Calculated properties

* MnCoPtGa in F-43m, no. 216: MS1 net spin moment 1.26 Bohr magnetons per atom
* Li2ReI6 in P-31m, no. 162: r2SCAN+rVV10 (remark: not the ground state) net spin moment 0.33 Bohr magnetons per atom